Compound & Symmetry & Method & Result \\
\hline
AuRb$_{2}$Sb & Cmcm & r²SCAN & density 5.36 g/cm³; cohesive energy 2.47 eV/atom \\
MgLi$_{8}$Ge & R3m & PBE & volume 17.8 Å³/atom \\
Sn$_{4}$Pb$_{3}$Tl$_{2}$Cs$_{6}$ & P1 & HSE06 & calculated least direct gap 1.31 eV \\
Rh3P & Cmcm & r²SCAN & density 10.09 g/cm³; energy above competing phases 98 meV/atom; cohesive energy 5.46 eV/atom; states at Fermi level 0.72 per eV per atom \\